Simulation summary

BiSeBr (P63mc) by HSE06+D3 -> volume 32.3 Å³/atom